Simulation summary

Formula	Symmetry	System	Functional	Remark	Result
3R-MoSe2	R3m	-1% uniaxial strain along [11-20]	HSE06+D3	-	lowest ω_opt(Γ) (< 0 if imaginary) 177.8 cm⁻¹
ReCrB2	Amm2	-	DFT (PBEsol)	without LO-TO splitting	highest phonon wavenumber at q = 0 (without LO–TO splitting) 767 cm⁻¹
Ru2Al3	I4/mmm	+1% uniaxial strain along [100]	r2SCAN meta-GGA	-	c-axis length 14.23 Å; ρ 6.924 g/cc; average nearest-neighbor distance ⟨dNN⟩ 2.545 Å; shortest Al nearest-neighbour distance 2.517 Å; d_max from Al to its first coordination shell 3.109 Å; average lateral strain -0.278 %
AuAlSiSe4	I-4	-	r2SCAN+D3(BJ)+SOC	-	enthalpy of formation -0.53 eV/atom
KAu2PSe4	I222	at 6 GPa	HSE06 hybrid DFT	-	theoretical Eg 0.66 eV
BaMnN3	Cmcm	-	r2SCAN+rVV10	doubtful: the average over energy may be far from the value at the Fermi level itself, and can even change the other way	DOS within ~0.2 eV of EF 0.428 states/eV per atom
MgHg3S2SeTe	Cm	-	MACE-MPA-0 (machine-learned potential)	-	bulk elastic modulus 35 GPa
Y2Ag2Sn	P2/m	-	HISS	-	theoretical Eg 0.00 eV